{"formula": "2H-WS2", "case": "chlorine interstitial (Cl_i)", "xc": "r²SCAN+rVV10", "Bader charge on Cl for defect charge state q = +1 [e]": -0.18, "Bader charge on Cl for defect charge state q = -1 [e]": -0.49}
{"formula": "ZrO2", "sg": "Pca21", "case": "interstitial Cl", "xc": "DFT (r2SCAN)", "remark": "the guest may have taken a host atom's site", "Bader charge on Cl for defect charge state q = +1 [e]": -0.68, "Bader charge on Cl for defect charge state q = -1 [e]": -0.69, "Bader charge on Cl for defect charge state q = -2 [e]": -0.71}
{"formula": "rhombohedral TiBaO3", "case": "oxygen-site chlorine (Cl_O)", "xc": "DFT (r2SCAN)", "Bader charge on Cl for defect charge state q = +1 [e]": -0.72}
{"formula": "MgO", "case": "oxygen-site chlorine (Cl_O)", "xc": "DFT (r2SCAN)", "Bader charge on Cl for defect charge state q = +1 [e]": -0.95}